Computed values

At the r2SCAN meta-GGA level, CsRuO3 (P-6m2) shows a net magnetic moment μ of 0.0 μB/atom.